First-principles data

crystal & symmetry & system & method & remark & result \\
\hline
Ba7Ti6O19 & C2/m & - & r²SCAN & - & bulk modulus K 107 GPa \\
(001) SrTiN2 surface & P4/nmm & - & r²SCAN & - & VBM depth below vacuum 2.6 eV \\
YWN3 & C2/c & substitutional vanadium impurity at the W site & r2SCAN, against HSE06's band edges & - & donor ionisation energy (EC − ED) 2.32 eV; acceptor transition level relative to the valence band maximum 1.05 eV; deepest defect level measured from the nearest band edge 1.05 eV \\
Cd2UO5 & C2/c & - & HSE06 & - & calculated Eg (direct) 3.91 eV \\
MgTi4Co5 & P4/mmm & - & r2SCAN+rVV10 & the magnetic order is undecided & net spin moment 0.3 μB/atom \\
Ti2CuGa & P4/mmm & (211) surface & r²SCAN & - & surface energy 2.0 J m⁻² \\
CrCo4 & I4/m & - & r²SCAN & - & average volume per atom 11 Å^3/atom \\
Tl7AgS8O24F8 & Cm & - & HSE06 & - & calculated E_gap with SO coupling 5.76 eV; D_calc 4.66 g/cm^3; formation energy ΔEcp relative to the most competing phases 6 meV per atom \\
(221) ZrCu2Zn surface & Fm-3m & - & r²SCAN & - & surface energy 2.0 J m⁻² \\
MgSnSb2 & I-42d & - & r2SCAN+rVV10 & - & elongation ratio of the Wulff shape 1; flatness of the minimum-surface-energy crystal shape 1.02; Wulff area ratio A_{hkl}/A_total for the dominant form 32 %; weighted surface energy of the Wulff shape 0.62 J m⁻²; E_f of a 5 nm nanoparticle -0.026 eV atom⁻¹; equilibrium crystal shape (ECS) sphericity Ψ 0.97 \\
(02-21) Al4B6O15 surface & R3 & - & r²SCAN & - & surface energy 1.2 J m⁻² \\
Ag16Mg7CdO32 & I-4 & spin polarization neglected & r²SCAN & - & E_f -0.8 eV atom⁻¹ \\
HfTa2 & I4/mmm & - & r²SCAN & - & shear modulus 57 GPa; Young's modulus E 152 GPa \\
Nb2N3 & Pnma & Cu in dilute solid solution & r²SCAN & - & enthalpy of solution of Cu 2.68 eV; dissolution energy of copper at saturation 2.68 eV; Cu-induced volume change per dopant atom 8.0 Å3; ΔH_sol(saturation) − ΔH_sol(elemental reference) 0.00 eV \\
ScPd6Cu & Fm-3m & - & r²SCAN & - & shear modulus 44 GPa; Young's modulus E 120 GPa \\
CaIn2 & P63/mmc & - & r2SCAN+rVV10 & - & bulk modulus K 48 GPa \\